Simulation summary

DFT (PBEsol) run on wurtz-stannite CdAg2SiS4, +1.6% (010) biaxial strain, out-of-plane dimension fixed (remark: without LO-TO splitting) finished: maximum zone-center phonon frequency (no LO-TO splitting) = 497 cm^-1
DFT (r2SCAN) run on CuRhO2 (space group P63/mmc) (remark: without LO-TO splitting) finished: maximum zone-center phonon frequency (no LO-TO splitting) = 704 cm^-1
PET-OMat-S (machine-learned potential) run on Al3Ti (space group Pm-3m, No. 221), constrained to the TiRu3 lattice (remark: without LO-TO splitting) finished: maximum zone-center phonon frequency (no LO-TO splitting) = 403 cm^-1
MACE-MPA-0 (machine-learned potential) run on TaTi2Ge3 (space group P2/m, No. 10) (remark: without LO-TO splitting) finished: maximum zone-center phonon frequency (no LO-TO splitting) = 244 cm^-1
DFT (PBEsol) run on AlCa3N (space group Pm-3m, No. 221), constrained to the Ca3GaN lattice (remark: without LO-TO splitting) finished: maximum zone-center phonon frequency (no LO-TO splitting) = 297 cm^-1
DFT (r2SCAN) run on Y2CN2O2 (space group P-3m1, No. 164), biaxial ε∥ = -1.5%, (0001) plane (remark: without LO-TO splitting) finished: maximum zone-center phonon frequency (no LO-TO splitting) = 2177 cm^-1
r2SCAN+D3(BJ)-ATM run on InAl3PAs3 (space group Pmm2) (remark: without LO-TO splitting) finished: maximum zone-center phonon frequency (no LO-TO splitting) = 425 cm^-1
PET-MAD-S 1.6 (machine-learned potential) run on MgSnN2 (space group I-42d) (remark: without LO-TO splitting) finished: maximum zone-center phonon frequency (no LO-TO splitting) = 649 cm^-1
DFT (PBEsol) run on BeRb4As2 (space group R-3m, No. 166), constrained to the Cs4BeAs2 lattice (remark: without LO-TO splitting) finished: maximum zone-center phonon frequency (no LO-TO splitting) = 734 cm^-1
DFT (PBEsol) run on Al2AsSb (space group P3m1, No. 156), biaxial ε∥ = -2.4%, (10-10) plane (remark: without LO-TO splitting) finished: maximum zone-center phonon frequency (no LO-TO splitting) = 371 cm^-1
hybrid DFT (HSE06) run on RuLa2Ca (space group R-3m, No. 166) (remark: without LO-TO splitting) finished: maximum zone-center phonon frequency (no LO-TO splitting) = 137 cm^-1
MACE-MPA-0 (machine-learned potential) run on Hg2Cd3MgTe6 (space group P3m1, No. 156), under uniaxial strain of +2.4% in the [1-100] direction (remark: without LO-TO splitting) finished: maximum zone-center phonon frequency (no LO-TO splitting) = 235 cm^-1
DFT (PBEsol) run on Zn2HgS2Se (space group Imm2, No. 44) (remark: without LO-TO splitting) finished: maximum zone-center phonon frequency (no LO-TO splitting) = 300 cm^-1
DFT (r2SCAN) run on Ca5B3O9F (space group Cm) (remark: without LO-TO splitting) finished: maximum zone-center phonon frequency (no LO-TO splitting) = 1342 cm^-1
PET-MAD-S 1.6 (machine-learned potential) run on Al2CuAg (space group Cmme, No. 67) (remark: without LO-TO splitting) finished: maximum zone-center phonon frequency (no LO-TO splitting) = 311 cm^-1
DFT (PBEsol) run on Ga3AlNAs3 (space group Pm), +1% biaxial strain in the (001) plane, other dimensions held (remark: without LO-TO splitting) finished: maximum zone-center phonon frequency (no LO-TO splitting) = 497 cm^-1